{"compound": "2H-AlN", "system": "lithium–vacancy defect pair (Li_Al–V_N), charge +2, spin 1/2, about Cs symmetry, nucleus: Li with 3 N at 1.86 to 2.20 Å, part of the defect, 2.2 Å from the atom with the most spin", "method": "r2SCAN on HSE06 geometries", "isotropic HFCC of ⁷Li [MHz]": -14.5, "lithium-7 axial hyperfine parameter (A∥ − a_iso)/2 [MHz]": 3.08, "e²qQ/h for ⁷Li [MHz]": 0.51, "atomic spin population (Voronoi partitioning) [electrons]": 0.028}
{"compound": "GaInO4Zn", "space_group": "P2/m", "system": "lithium–tungsten defect pair (Li_Zn–W_In), Ga and Zn ordered in rows, charge +1, spin 1/2, on the In site with 6 O at a mean 2.19 Å, about C1 symmetry, nucleus: Li with 5 O at 1.93 to 2.23 Å, part of the defect, 3.62 Å from the atom with the most spin", "method": "r2SCAN on HSE06 geometries", "remark": "sensitive to the k-mesh", "isotropic HFCC of ⁷Li [MHz]": -0.03, "lithium-7 axial hyperfine parameter (A∥ − a_iso)/2 [MHz]": 0.54, "e²qQ/h for ⁷Li [MHz]": -0.15, "atomic spin population (Voronoi partitioning) [electrons]": 0.000}
{"compound": "MgO", "space_group": "Fm-3m", "system": "lithium–vacancy defect pair (Li_Mg–V_Mg), charge 0, spin 1/2, about C2v symmetry, nucleus: Li with 6 O at 1.90 to 2.23 Å, part of the defect, 2.07 Å from the atom with the most spin", "method": "DD-PBE0 on HSE06 geometries", "isotropic HFCC of ⁷Li [MHz]": -8.28, "lithium-7 axial hyperfine parameter (A∥ − a_iso)/2 [MHz]": 2.65, "e²qQ/h for ⁷Li [MHz]": 0.12, "atomic spin population (Voronoi partitioning) [electrons]": 0.005}
{"compound": "alpha-GaN", "system": "lithium–phosphorus defect pair (Li_Ga–P_N), charge -1, spin 1/2, about C3v symmetry, nucleus: Li with 3 N at 1.95 to 1.96 Å, 1 P at 2.37 Å and 3 Ga at 2.69 Å, part of the defect, 2.37 Å from the atom with the most spin", "method": "DD-PBE0 on HSE06 geometries", "isotropic HFCC of ⁷Li [MHz]": -3.45, "lithium-7 axial hyperfine parameter (A∥ − a_iso)/2 [MHz]": 2.20, "e²qQ/h for ⁷Li [MHz]": -0.38, "atomic spin population (Voronoi partitioning) [electrons]": 0.042}
{"compound": "c-Si", "system": "gold–lithium defect pair (Au_Si–Li_i), charge -1, spin 1/2, about C1 symmetry, nucleus: Li with 1 Au at 2.44 Å and 9 Si at 2.47 to 2.78 Å, part of the defect, 2.71 Å from the atom with the most spin", "method": "hybrid DFT (HSE06)", "isotropic HFCC of ⁷Li [MHz]": -1.23, "lithium-7 axial hyperfine parameter (A∥ − a_iso)/2 [MHz]": 0.54, "e²qQ/h for ⁷Li [MHz]": 0.14, "atomic spin population (Voronoi partitioning) [electrons]": 0.016, "p contribution to the site's PAW-sphere spin magnetisation [electrons]": 0.001}
{"compound": "beta-Ga2O3", "space_group": "C2/m", "system": "Be on Ga's site next to interstitial Li, charge +1, spin 1/2, on the Ga site with 4 O at a mean 1.84 Å, about Cs symmetry, nucleus: Li with 4 O at 1.78 to 1.97 Å, 1 Be at 2.34 Å and 1 Ga at 2.36 Å, part of the defect, 1.97 Å from the atom with the most spin", "method": "r2SCAN on HSE06 geometries", "isotropic HFCC of ⁷Li [MHz]": -2.22, "lithium-7 axial hyperfine parameter (A∥ − a_iso)/2 [MHz]": 2.55, "e²qQ/h for ⁷Li [MHz]": -0.16, "atomic spin population (Voronoi partitioning) [electrons]": -0.003}